First-principles data

Experimentally, OsO2 (P42/mnm) has a cohesive energy of 5.47 eV per atom (heats of formation). Experimentally, OsO2 (phase not stated) has a density of 11.4 g/cm³ (tetragonal). Within r2SCAN, pyrite-type osmium dioxide is found to have a volumetric mass density of 12.71 g cm⁻³, an energy relative to competing phases of 75 meV/atom, a cohesive energy per atom of 5.57 eV/atom and a DOS at EF of 0.43 per eV per atom. CsScS₃ (#14) was studied in r2SCAN, where its volumetric mass density equals 2.94 g cm⁻³, its energy relative to competing phases equals 74 meV/atom and its cohesive energy per atom equals 4.27 eV/atom. Within r2SCAN+rVV10, titanium nitride fluoride (TiNF) (#59) is found to have a volumetric mass density of 3.94 g cm⁻³, an energy relative to competing phases of 58 meV/atom and a cohesive energy per atom of 6.05 eV/atom. Measurements on SrCu2(BO3)2 (I-42m) find a density of 4.1 g/cm³ (tetragonal). SCBO (SrCu₂(BO₃)₂) (#121) was studied in r2SCAN, where its volumetric mass density equals 4.08 g cm⁻³, its energy relative to competing phases equals 35 meV/atom and its cohesive energy per atom equals 5.65 eV/atom. Within PBEsol, CaScIr5P2 (P4/mmm) is found to have a volumetric mass density of 13.40 g cm⁻³ and a DOS at EF of 0.43 per eV per atom. Li₇CaCu (#99) was studied in r2SCAN, where its volumetric mass density equals 1.32 g cm⁻³, its energy relative to competing phases equals 41 meV/atom, its cohesive energy per atom equals 1.87 eV/atom and its DOS at EF equals 0.46 per eV per atom. As measured, BaGe2 (orthorhombic BaSi2 type, Pnma) has a density of 5.14 g/cm³. barium digermanide (BaGe₂) (#212) was studied in r2SCAN, where its volumetric mass density equals 5.60 g cm⁻³, its energy relative to competing phases equals 50 meV/atom and its cohesive energy per atom equals 3.85 eV/atom. In the lab, NaBr (Fm-3m) shows a density of 3.2 g/cm³ (single crystal, 293 K) and a cohesive energy of 3.05 eV per atom (from formation heats). Within r2SCAN+rVV10, rock-salt sodium bromide is found to have a volumetric mass density of 3.33 g cm⁻³, an energy relative to competing phases of -456 meV/atom and a cohesive energy per atom of 3.11 eV/atom. Within r2SCAN+rVV10, Hg(SCN)Cl (Pnma) is found to have a volumetric mass density of 4.64 g cm⁻³, an energy relative to competing phases of 268 meV/atom and a cohesive energy per atom of 3.59 eV/atom. In experiments on K2SiF6 (Fm-3m), the density is 2.665 g/cm³ (hieratite, synthetic). Within r2SCAN+rVV10, cubic potassium hexafluorosilicate is found to have a volumetric mass density of 2.93 g cm⁻³, an energy relative to competing phases of 5 meV/atom and a cohesive energy per atom of 4.79 eV/atom. Within r2SCAN, Li₂SnF₄ (#12) is found to have a volumetric mass density of 3.99 g cm⁻³, an energy relative to competing phases of 67 meV/atom and a cohesive energy per atom of 4.19 eV/atom. KTl2AlF6 (Fm-3m) was studied in r2SCAN, where its volumetric mass density equals 6.03 g cm⁻³, its energy relative to competing phases equals -10 meV/atom and its cohesive energy per atom equals 4.36 eV/atom. Within r2SCAN, Li₃CuO₂ (#72) is found to have a volumetric mass density of 3.52 g cm⁻³, an energy relative to competing phases of 20 meV/atom and a cohesive energy per atom of 4.00 eV/atom. Within r2SCAN, Cs₂Y₂W₃O₁₃ (#194) is found to have a volumetric mass density of 4.81 g cm⁻³, an energy relative to competing phases of 133 meV/atom and a cohesive energy per atom of 6.20 eV/atom. Within r2SCAN, rubidium dititanate (Rb₂Ti₂O₅) (#12) is found to have a volumetric mass density of 3.85 g cm⁻³, an energy relative to competing phases of -12 meV/atom and a cohesive energy per atom of 5.69 eV/atom. LiZn2 (I4/mmm) was studied in r2SCAN, where its volumetric mass density equals 5.51 g cm⁻³, its cohesive energy per atom equals 1.65 eV/atom and its DOS at EF equals 0.227 per eV per atom. Within r2SCAN, Li₂BiInS₄ (#15) is found to have a volumetric mass density of 4.77 g cm⁻³, an energy relative to competing phases of 47 meV/atom and a cohesive energy per atom of 3.40 eV/atom. Y₂Sc₃Pt₂ (#15) was studied in r2SCAN, where its volumetric mass density equals 7.01 g cm⁻³, its energy relative to competing phases equals 55 meV/atom, its cohesive energy per atom equals 5.38 eV/atom and its DOS at EF equals 1.17 per eV per atom. In the lab, NaVO3 (β, metamunirite, Pnma) shows a density of 2.92 g/cm³ (calculated from unit cell, X-ray). sodium metavanadate (NaVO₃) (#161) was studied in r2SCAN, where its volumetric mass density equals 3.78 g cm⁻³, its energy relative to competing phases equals 64 meV/atom and its cohesive energy per atom equals 5.29 eV/atom. Experiment gives BaGa2Se4 (Cccm) a density of 4.78 g/cm³ (SrAl2Se4 type, directly measured density). Within r2SCAN+rVV10, BaGa₂Se₄ (#66) is found to have a volumetric mass density of 4.91 g cm⁻³, an energy relative to competing phases of -29 meV/atom and a cohesive energy per atom of 4.00 eV/atom. Within PBEsol, PbBi (P4/mmm) is found to have a volumetric mass density of 11.36 g cm⁻³ and a DOS at EF of 0.52 per eV per atom. Within r2SCAN+rVV10, ordered MnSe₀.₂₅S₀.₇₅ (#123) is found to have a volumetric mass density of 4.63 g cm⁻³, an energy relative to competing phases of 29 meV/atom and a cohesive energy per atom of 4.25 eV/atom. TlAu₂InS₄ (#10) was studied in r2SCAN, where its volumetric mass density equals 7.02 g cm⁻³ and its energy relative to competing phases equals 87 meV/atom. Within r2SCAN+rVV10, HgBeCl₃ (#2) is found to have a volumetric mass density of 4.49 g cm⁻³, an energy relative to competing phases of 26 meV/atom and a cohesive energy per atom of 3.01 eV/atom. Ca₂RhAg (#225) was studied in r2SCAN, where its volumetric mass density equals 5.51 g cm⁻³, its cohesive energy per atom equals 3.42 eV/atom and its DOS at EF equals 0.307 per eV per atom. Within r2SCAN+rVV10, BeGa₂Te₄ (#82) is found to have a volumetric mass density of 5.52 g cm⁻³, an energy relative to competing phases of -8 meV/atom and a cohesive energy per atom of 3.26 eV/atom. Within r2SCAN+rVV10, NH4Na2I3 (Cm) is found to have a volumetric mass density of 3.29 g cm⁻³, an energy relative to competing phases of 24 meV/atom and a cohesive energy per atom of 2.94 eV/atom. Within r2SCAN, TiMoC₂ (#194) is found to have a volumetric mass density of 6.91 g cm⁻³, a cohesive energy per atom of 7.01 eV/atom and a DOS at EF of 0.08 per eV per atom. Au3TaTe4 (P-43m) was studied in r2SCAN, where its volumetric mass density equals 8.56 g cm⁻³, its energy relative to competing phases equals -37 meV/atom and its cohesive energy per atom equals 3.66 eV/atom. Within r2SCAN+rVV10, Cs₃ScI₆ (#225) is found to have a volumetric mass density of 3.85 g cm⁻³, an energy relative to competing phases of 97 meV/atom and a cohesive energy per atom of 3.12 eV/atom. Ba₂InGaO₅ (#74) was studied in r2SCAN, where its volumetric mass density equals 6.33 g cm⁻³, its energy relative to competing phases equals -27 meV/atom and its cohesive energy per atom equals 5.09 eV/atom. YAs2O4I (Amm2) was studied in r2SCAN+rVV10, where its volumetric mass density equals 5.23 g cm⁻³ and its energy relative to competing phases equals 72 meV/atom.